DFT results

Q: What does HSE06 give for TiCu2Se2Te (Imm2, no. 44) (-1.5% biaxial strain in the (001) plane)?
A: The longest distance from Cu to its first shell of neighbours is 2.645 Å and the strain normal to the (001) plane is 1.960 %.

Q: What does PBEsol give for PbCu2S2Te (Imm2, no. 44) (at 0.5 GPa)?
A: The longest distance from Cu to its first shell of neighbours is 2.217 Å and the change in volume is -0.792 %.

Task: estimate the r2SCAN result for intermetallic V4CuNi3 (Fmm2, no. 42) (-1.5% biaxial strain in the (001) plane).
Answer: longest distance from Cu to its first shell of neighbours 2.682 Å and strain normal to the (001) plane 1.317 %

Task: estimate the r2SCAN result for NiAgCu6 (P2/m) (at 7.5 GPa).
Answer: longest distance from Cu to its first shell of neighbours 2.636 Å and change in volume -4.168 %

Task: estimate the r2SCAN result for intermetallic Ag2CuIn4 (C2/m, no. 12) (at 3 GPa).
Answer: longest distance from Cu to its first shell of neighbours 2.680 Å and change in volume -3.923 %

Q: What does r2SCAN give for intermetallic Cu3Ag2Sn (Amm2, no. 38) (+2.4% uniaxial strain along [100])?
A: The longest distance from Cu to its first shell of neighbours is 2.975 Å and the mean transverse strain is -1.026 %.

Q: What does r2SCAN give for intermetallic Ni3AuCu2Sn2 (Amm2, no. 38) (+2% uniaxial strain along [001])?
A: The longest distance from Cu to its first shell of neighbours is 3.088 Å and the mean transverse strain is -0.684 %.

Q: What does r2SCAN give for intermetallic Ni3Cu3Ga2 (Pmmm, no. 47) (-3% biaxial strain in the (010) plane)?
A: The longest distance from Cu to its first shell of neighbours is 2.587 Å and the strain normal to the (010) plane is 3.356 %.

Q: What does r2SCAN give for intermetallic YSc3Pd8Cu4 (Immm, no. 71) (-0.75% uniaxial strain along [001])?
A: The longest distance from Cu to its first shell of neighbours is 2.923 Å and the mean transverse strain is 0.249 %.

Q: What does r2SCAN give for InCuO (indium copper oxide) (P21/m, no. 11) (at 1.5 GPa)?
A: The longest distance from Cu to its first shell of neighbours is 1.876 Å and the change in volume is -3.372 %.

Q: What does r2SCAN give for Pd5Cu (Cmmm) (-0.75% biaxial strain in the (001) plane)?
A: The longest distance from Cu to its first shell of neighbours is 2.734 Å and the strain normal to the (001) plane is 1.108 %.

Q: What does r2SCAN give for ScCu3O6 (scandium copper oxide) (Cmmm, no. 65) (-1% uniaxial strain along [010])?
A: The longest distance from Cu to its first shell of neighbours is 2.002 Å and the mean transverse strain is 0.319 %.

Task: estimate the r2SCAN result for AgCu (P21/m) (+1.5% uniaxial strain along [001]).
Answer: longest distance from Cu to its first shell of neighbours 3.114 Å and mean transverse strain -0.525 %

Task: estimate the r2SCAN result for intermetallic Ca2Au2Cu3 (C2/m, no. 12) (+1.2% uniaxial strain along [001]).
Answer: longest distance from Cu to its first shell of neighbours 3.181 Å and mean transverse strain -0.406 %

Q: What does r2SCAN give for intermetallic Pd6CuAuIn2 (P-1, no. 2) (+0.8% biaxial strain in the (001) plane)?
A: The longest distance from Cu to its first shell of neighbours is 3.051 Å and the strain normal to the (001) plane is -0.702 %.

Task: estimate the r2SCAN result for Ba3SrCu4O8 (barium strontium copper oxide) (Cm, no. 8) (+2% biaxial strain in the (010) plane).
Answer: longest distance from Cu to its first shell of neighbours 2.001 Å and strain normal to the (010) plane -1.274 %

Task: estimate the r2SCAN result for CaCu2O3 (calcium copper oxide) (Pmmn, no. 59) (+3% uniaxial strain along [100]).
Answer: longest distance from Cu to its first shell of neighbours 2.101 Å and mean transverse strain -1.101 %

Task: estimate the r2SCAN result for La2Cu2O5 (Pbam) (-1.2% biaxial strain in the (001) plane).
Answer: longest distance from Cu to its first shell of neighbours 1.962 Å and strain normal to the (001) plane 0.790 %

Task: estimate the r2SCAN result for Lu3CuO6 (P-1) (+1.5% uniaxial strain along [010]).
Answer: longest distance from Cu to its first shell of neighbours 1.893 Å and mean transverse strain -0.408 %

Task: estimate the r²SCAN+D3(BJ) result for C10H12Br2CuN4O2 (P-1, no. 2) (at 1 GPa).
Answer: longest distance from Cu to its first shell of neighbours 2.006 Å and change in volume -6.058 %

Q: What does r2SCAN give for epsilon-SnCu3 (Pmmn, no. 59) (+2.4% uniaxial strain along [010])?
A: The longest distance from Cu to its first shell of neighbours is 2.966 Å and the mean transverse strain is -0.808 %.

Q: What does PBEsol give for Co2Pt2Cu3 (C2/m) (+0.75% biaxial strain in the (001) plane)?
A: The longest distance from Cu to its first shell of neighbours is 2.732 Å and the strain normal to the (001) plane is -0.695 %.

Q: What does r2SCAN give for intermetallic Fr3RbCu4 (Pmmm, no. 47) (+1% biaxial strain in the (001) plane)?
A: The longest distance from Cu to its first shell of neighbours is 4.418 Å.

Q: What does r2SCAN give for intermetallic Ba2FeCu3Ga10 (Cm, no. 8) (at 2.5 GPa)?
A: The longest distance from Cu to its first shell of neighbours is 2.600 Å and the change in volume is -3.492 %.

Q: What does PBEsol give for CuCo2CrO4 (copper cobalt chromium oxide) (C2/m, no. 12) (+0.8% biaxial strain in the (001) plane)?
A: The longest distance from Cu to its first shell of neighbours is 1.883 Å and the strain normal to the (001) plane is -0.796 %.

Q: What does r2SCAN give for HgCu2GeSe3Te (Cm, no. 8) (+3.6% uniaxial strain along [010])?
A: The longest distance from Cu to its first shell of neighbours is 2.578 Å and the mean transverse strain is -1.192 %.

Q: What does r2SCAN give for intermetallic Cu3Al5 (C2/m, no. 12) (at 4 GPa)?
A: The longest distance from Cu to its first shell of neighbours is 2.765 Å and the change in volume is -3.227 %.

Task: estimate the r2SCAN result for Cu2CoI4 (Fmm2) (+2.25% biaxial strain in the (001) plane).
Answer: longest distance from Cu to its first shell of neighbours 2.623 Å and strain normal to the (001) plane -2.599 %

Task: estimate the r2SCAN result for Ru2AgCu3 (Amm2) (+3% uniaxial strain along [001]).
Answer: longest distance from Cu to its first shell of neighbours 3.007 Å and mean transverse strain -0.965 %